DFT results

trigonal Au6Ta5C4 (space group #164) / DFT-r2SCAN / formation energy: -0.41 eV/atom